Simulation summary

We ran AMSET in r²SCAN with spin-orbit coupling on AuKS (Cmcm, orthorhombic) (temperature: 300, carriers: holes, doping: 19) and found that its p-type carrier mobility at 300 K computed with AMSET is 4 cm² V⁻¹ s⁻¹, its thermoelectric power from AMSET for 10¹⁹ holes/cm³ at 300 K is 344 μV K⁻¹ and its peak thermoelectric power factor (PF) for holes calculated with AMSET at 300 K is 4.3 μW/(cm K²).
We ran AMSET in r²SCAN on ordered Mg₀.₇₅Zn₀.₂₅O (I4/mmm, tetragonal) (temperature: 300, carriers: holes, doping: 19) and found that its p-type carrier mobility at 300 K computed with AMSET is 49 cm² V⁻¹ s⁻¹, its thermoelectric power from AMSET for 10¹⁹ holes/cm³ at 300 K is 371 μV K⁻¹ and its peak thermoelectric power factor (PF) for holes calculated with AMSET at 300 K is 16.5 μW/(cm K²).
We ran AMSET in r²SCAN with spin-orbit coupling on InGa2AsP2 (Imm2) (temperature: 300, carriers: holes, doping: 19) and found that its p-type carrier mobility at 300 K computed with AMSET is 406 cm² V⁻¹ s⁻¹, its thermoelectric power from AMSET for 10¹⁹ holes/cm³ at 300 K is 206 μV K⁻¹ and its peak thermoelectric power factor (PF) for holes calculated with AMSET at 300 K is 13.5 μW/(cm K²).
When LaH₃ (P6₃cm, hexagonal) (temperature: 300, bands: hse06, carriers: holes, doping: 19) is calculated with AMSET without the carriers' screening of phonons (r²SCAN's bands fitted to HSE06's, with spin-orbit coupling), the p-type carrier mobility at 300 K computed with AMSET is 959 cm² V⁻¹ s⁻¹, the AMSET hole mobility along the second-best axis at 300 K is 790 cm² V⁻¹ s⁻¹, the polar optical phonon (POP) fraction of intrinsic hole scattering at 300 K is 94 %, the 1/τ_POP (holes, pure crystal, 300 K) is 4.0 per ps, the μp from AMSET at 300 K and 10¹⁹ holes/cm³ is 212 cm² V⁻¹ s⁻¹ and the hole conductivity σp from AMSET (10¹⁹ holes/cm³, 300 K) is 339 S/cm.
We ran AMSET in r²SCAN with spin-orbit coupling on HoTlS₂ (R3̄m, rhombohedral) (temperature: 300, carriers: holes, doping: 19) and found that its p-type carrier mobility at 300 K computed with AMSET is 47 cm² V⁻¹ s⁻¹, its thermoelectric power from AMSET for 10¹⁹ holes/cm³ at 300 K is 177 μV K⁻¹ and its peak thermoelectric power factor (PF) for holes calculated with AMSET at 300 K is 5.8 μW/(cm K²).
We ran AMSET in r²SCAN with spin-orbit coupling on Ac₂O₂Te (I4/mmm, tetragonal) (temperature: 300, carriers: holes, doping: 19) and found that its p-type carrier mobility at 300 K computed with AMSET is 18 cm² V⁻¹ s⁻¹, its thermoelectric power from AMSET for 10¹⁹ holes/cm³ at 300 K is 265 μV K⁻¹ and its peak thermoelectric power factor (PF) for holes calculated with AMSET at 300 K is 7.9 μW/(cm K²).
When CuBSe2 (P-4m2) (temperature: 300, carriers: holes, doping: 19) is calculated with AMSET in r²SCAN with spin-orbit coupling, the p-type carrier mobility at 300 K computed with AMSET is 341 cm² V⁻¹ s⁻¹ and the thermoelectric power from AMSET for 10¹⁹ holes/cm³ at 300 K is 233 μV K⁻¹.
When RhLiS₂ (R3̄m, rhombohedral) (temperature: 300, bands: hse06, carriers: holes, doping: 19) is calculated with AMSET without the carriers' screening of phonons (r²SCAN's bands fitted to HSE06's, with spin-orbit coupling), the p-type carrier mobility at 300 K computed with AMSET is 9 cm² V⁻¹ s⁻¹, the AMSET hole mobility along the second-best axis at 300 K is 11 cm² V⁻¹ s⁻¹, the polar optical phonon (POP) fraction of intrinsic hole scattering at 300 K is 88 %, the 1/τ_POP (holes, pure crystal, 300 K) is 104.5 per ps, the μp from AMSET at 300 K and 10¹⁹ holes/cm³ is 7 cm² V⁻¹ s⁻¹ and the hole conductivity σp from AMSET (10¹⁹ holes/cm³, 300 K) is 11 S/cm.
We ran AMSET in r²SCAN with spin-orbit coupling on Hf₃Ba₄PoO₁₂ (I4/m, tetragonal) (temperature: 300, carriers: holes, doping: 19) and found that its p-type carrier mobility at 300 K computed with AMSET is 40 cm² V⁻¹ s⁻¹, its thermoelectric power from AMSET for 10¹⁹ holes/cm³ at 300 K is 312 μV K⁻¹ and its peak thermoelectric power factor (PF) for holes calculated with AMSET at 300 K is 20.7 μW/(cm K²).
We ran AMSET (r²SCAN's bands fitted to HSE06's, with spin-orbit coupling) on GaZn₂CuS₄ (I4̄, tetragonal) (temperature: 300, bands: hse06, carriers: holes, doping: 19) and found that its p-type carrier mobility at 300 K computed with AMSET is 34 cm² V⁻¹ s⁻¹, its AMSET hole mobility along the second-best axis at 300 K is 35 cm² V⁻¹ s⁻¹, its polar optical phonon (POP) fraction of intrinsic hole scattering at 300 K is 95 %, its 1/τ_POP (holes, pure crystal, 300 K) is 55.6 per ps, its μp from AMSET at 300 K and 10¹⁹ holes/cm³ is 26 cm² V⁻¹ s⁻¹ and its hole conductivity σp from AMSET (10¹⁹ holes/cm³, 300 K) is 41 S/cm.
When GaBe₂CuS₄ (I4̄, tetragonal) (temperature: 300, bands: hse06, carriers: holes, doping: 19) is calculated with AMSET (r²SCAN's bands fitted to HSE06's, with spin-orbit coupling), the p-type carrier mobility at 300 K computed with AMSET is 43 cm² V⁻¹ s⁻¹, the AMSET hole mobility along the second-best axis at 300 K is 44 cm² V⁻¹ s⁻¹, the polar optical phonon (POP) fraction of intrinsic hole scattering at 300 K is 92 %, the 1/τ_POP (holes, pure crystal, 300 K) is 40.7 per ps, the μp from AMSET at 300 K and 10¹⁹ holes/cm³ is 25 cm² V⁻¹ s⁻¹ and the hole conductivity σp from AMSET (10¹⁹ holes/cm³, 300 K) is 40 S/cm.
We ran AMSET (r²SCAN's bands fitted to HSE06's, with spin-orbit coupling) on Zn₂Li₂Se₃ (R3̄m, rhombohedral) (temperature: 300, bands: hse06, carriers: holes, doping: 19) and found that its p-type carrier mobility at 300 K computed with AMSET is 22 cm² V⁻¹ s⁻¹, its AMSET hole mobility along the second-best axis at 300 K is 10 cm² V⁻¹ s⁻¹, its polar optical phonon (POP) fraction of intrinsic hole scattering at 300 K is 97 %, its 1/τ_POP (holes, pure crystal, 300 K) is 122.1 per ps, its μp from AMSET at 300 K and 10¹⁹ holes/cm³ is 31 cm² V⁻¹ s⁻¹ and its hole conductivity σp from AMSET (10¹⁹ holes/cm³, 300 K) is 49 S/cm.
We ran AMSET in r²SCAN with spin-orbit coupling on HfZrN2I2 (Pmm2) (temperature: 300, carriers: holes, doping: 19) and found that its p-type carrier mobility at 300 K computed with AMSET is 85 cm² V⁻¹ s⁻¹, its thermoelectric power from AMSET for 10¹⁹ holes/cm³ at 300 K is 209 μV K⁻¹ and its peak thermoelectric power factor (PF) for holes calculated with AMSET at 300 K is 5.9 μW/(cm K²).
When 2H-ZnS (temperature: 300, bands: hse06, carriers: holes, doping: 19) is calculated with AMSET (r²SCAN's bands fitted to HSE06's, with spin-orbit coupling), the p-type carrier mobility at 300 K computed with AMSET is 23 cm² V⁻¹ s⁻¹, the AMSET hole mobility along the second-best axis at 300 K is 26 cm² V⁻¹ s⁻¹, the polar optical phonon (POP) fraction of intrinsic hole scattering at 300 K is 91 %, the 1/τ_POP (holes, pure crystal, 300 K) is 64.1 per ps, the μp from AMSET at 300 K and 10¹⁹ holes/cm³ is 21 cm² V⁻¹ s⁻¹ and the hole conductivity σp from AMSET (10¹⁹ holes/cm³, 300 K) is 33 S/cm. Measurements on ZnS (cubic, F-43m) find a hole mobility of 0.001 m²/(V s) (298 K).
We ran AMSET in r²SCAN on SrH₂ (Fm3̄m, cubic) (temperature: 300, carriers: holes, doping: 19) and found that its p-type carrier mobility at 300 K computed with AMSET is 1257 cm² V⁻¹ s⁻¹, its thermoelectric power from AMSET for 10¹⁹ holes/cm³ at 300 K is 181 μV K⁻¹ and its peak thermoelectric power factor (PF) for holes calculated with AMSET at 300 K is 9.9 μW/(cm K²).
When SiHI (P2₁/m, monoclinic) (temperature: 300, carriers: holes, doping: 19) is calculated with AMSET in r²SCAN with spin-orbit coupling, the p-type carrier mobility at 300 K computed with AMSET is 13 cm² V⁻¹ s⁻¹ and the thermoelectric power from AMSET for 10¹⁹ holes/cm³ at 300 K is 362 μV K⁻¹.
When Ca₂Rb₂TeO₆ (C2/m, monoclinic) is calculated with AMSET (r²SCAN's bands fitted to HSE06's, with spin-orbit coupling), the p-type carrier mobility at 300 K computed with AMSET is 1 cm² V⁻¹ s⁻¹, the peak thermoelectric power factor (PF) for holes calculated with AMSET at 300 K is 5.8 μW/(cm K²), the thermoelectric power from AMSET for 10¹⁹ holes/cm³ at 300 K is 479 μV K⁻¹, the hole conductivity σp from AMSET (10¹⁹ holes/cm³, 300 K) is 2 S/cm, the peak p-type ZT at 300 K with an assumed lattice thermal conductivity is 0.15 and the AMSET hole mobility along the second-best axis at 300 K is 1 cm² V⁻¹ s⁻¹.
We ran AMSET in r²SCAN with spin-orbit coupling on ordered AuBr₀.₅Cl₀.₅ (Pmma, orthorhombic) (temperature: 300, carriers: holes, doping: 19) and found that its p-type carrier mobility at 300 K computed with AMSET is 51 cm² V⁻¹ s⁻¹ and its thermoelectric power from AMSET for 10¹⁹ holes/cm³ at 300 K is 289 μV K⁻¹.
We ran AMSET (r²SCAN's bands fitted to HSE06's, with spin-orbit coupling) on Li6BeO4 (P63mc) (temperature: 300, bands: hse06, carriers: holes, doping: 19) and found that its p-type carrier mobility at 300 K computed with AMSET is 8 cm² V⁻¹ s⁻¹, its AMSET hole mobility along the second-best axis at 300 K is 6 cm² V⁻¹ s⁻¹, its polar optical phonon (POP) fraction of intrinsic hole scattering at 300 K is 76 %, its 1/τ_POP (holes, pure crystal, 300 K) is 46.1 per ps, its μp from AMSET at 300 K and 10¹⁹ holes/cm³ is 5 cm² V⁻¹ s⁻¹ and its hole conductivity σp from AMSET (10¹⁹ holes/cm³, 300 K) is 8 S/cm.
We ran AMSET in r²SCAN with spin-orbit coupling on Ho₂SeS₂ (Immm, orthorhombic) and found that its p-type carrier mobility at 300 K computed with AMSET is 24 cm² V⁻¹ s⁻¹, its peak thermoelectric power factor (PF) for holes calculated with AMSET at 300 K is 18.0 μW/(cm K²) and its thermoelectric power from AMSET for 10¹⁹ holes/cm³ at 300 K is 326 μV K⁻¹.
When AlCuSeS (Pmm2, orthorhombic) (temperature: 300, carriers: holes, doping: 19) is calculated with AMSET in r²SCAN with spin-orbit coupling, the p-type carrier mobility at 300 K computed with AMSET is 60 cm² V⁻¹ s⁻¹, the thermoelectric power from AMSET for 10¹⁹ holes/cm³ at 300 K is 333 μV K⁻¹ and the peak thermoelectric power factor (PF) for holes calculated with AMSET at 300 K is 12.8 μW/(cm K²).
We ran AMSET (r²SCAN's bands fitted to HSE06's, with spin-orbit coupling) on ZnBe2S3 (Imm2) (temperature: 300, bands: hse06, carriers: holes, doping: 19) and found that its p-type carrier mobility at 300 K computed with AMSET is 80 cm² V⁻¹ s⁻¹, its AMSET hole mobility along the second-best axis at 300 K is 58 cm² V⁻¹ s⁻¹, its polar optical phonon (POP) fraction of intrinsic hole scattering at 300 K is 90 %, its 1/τ_POP (holes, pure crystal, 300 K) is 32.2 per ps, its μp from AMSET at 300 K and 10¹⁹ holes/cm³ is 40 cm² V⁻¹ s⁻¹ and its hole conductivity σp from AMSET (10¹⁹ holes/cm³, 300 K) is 64 S/cm.
When SrHgO2 (R-3m) (temperature: 300, bands: hse06, carriers: holes, doping: 19) is calculated with AMSET (r²SCAN's bands fitted to HSE06's, with spin-orbit coupling), the p-type carrier mobility at 300 K computed with AMSET is 7 cm² V⁻¹ s⁻¹, the AMSET hole mobility along the second-best axis at 300 K is 5 cm² V⁻¹ s⁻¹, the polar optical phonon (POP) fraction of intrinsic hole scattering at 300 K is 99 %, the 1/τ_POP (holes, pure crystal, 300 K) is 149.5 per ps, the μp from AMSET at 300 K and 10¹⁹ holes/cm³ is 9 cm² V⁻¹ s⁻¹ and the hole conductivity σp from AMSET (10¹⁹ holes/cm³, 300 K) is 14 S/cm.
We ran AMSET in r²SCAN with spin-orbit coupling on LaSeF (P63/mmc) (temperature: 300, carriers: holes, doping: 19) and found that its p-type carrier mobility at 300 K computed with AMSET is 12 cm² V⁻¹ s⁻¹, its thermoelectric power from AMSET for 10¹⁹ holes/cm³ at 300 K is 298 μV K⁻¹ and its peak thermoelectric power factor (PF) for holes calculated with AMSET at 300 K is 13.1 μW/(cm K²).
We ran AMSET (r²SCAN's bands fitted to HSE06's, with spin-orbit coupling) on BeO (Pbam, orthorhombic) (temperature: 300, bands: hse06, carriers: holes, doping: 19) and found that its p-type carrier mobility at 300 K computed with AMSET is 164 cm² V⁻¹ s⁻¹, its AMSET hole mobility along the second-best axis at 300 K is 68 cm² V⁻¹ s⁻¹, its polar optical phonon (POP) fraction of intrinsic hole scattering at 300 K is 77 %, its μp from AMSET at 300 K and 10¹⁹ holes/cm³ is 26 cm² V⁻¹ s⁻¹, its hole conductivity σp from AMSET (10¹⁹ holes/cm³, 300 K) is 42 S/cm and its thermoelectric power from AMSET for 10¹⁹ holes/cm³ at 300 K is 373 μV K⁻¹.